crystal, space group, functional, result
BiRhGeO6, P-31c, DFT-r2SCAN, unsigned quadrupole coupling constant (QCC) of O 5.37 MHz; highest-frequency O NQR line 1.56 MHz
ordered Ag2Se0.5S0.5, No. 109, r2SCAN+rVV10, ab-plane hole mass 0.89 m_e; hole mass parallel to the c-axis 1.3 m_e
Li4MgBr6, No. 9, r2SCAN+rVV10, ΔEf -1.7 eV/atom
C5H4BrClCuN, No. 14, r2SCAN+rVV10, occupation n_2p per N atom 3.2; normalized first moment of the occupied N 2p projected density of states about the VBM -5.92 eV; occupation n_1s per H atom 0.6; normalized first moment of the occupied H 1s projected density of states about the VBM -7.35 eV; occupation n_3d per Cu atom 9.8; normalized first moment of the occupied Cu 3d projected density of states about the VBM -1.11 eV
ScZrCSe, No. 187, DFT-r2SCAN, ε2^inter(3 eV) 11; ε2^inter(5 eV) 10
Li2ReCl6, No. 58, DFT-r2SCAN, distance between the nearest rhenium and chlorine atoms 2.36 Å; distance between the nearest lithium and chlorine atoms 2.51 Å
NaTl2GaBr4, No. 10, r2SCAN+rVV10 shifted to the HSE06 gap, n(0) 2.19; high-frequency dielectric constant ε∞ 4.79; refractive index at 589 nm 2.35; long-wavelength birefringence 0.037; birefringence at a wavelength of 589 nm 0.032; direct-transition absorption onset at α = 1 × 10⁴ cm⁻¹ 2.37 eV
BaSr2Y6O12, No. 174, DFT-r2SCAN, electron eff. mass (ab plane) 5.8 m_e; electron mass parallel to the c-axis 0.29 m_e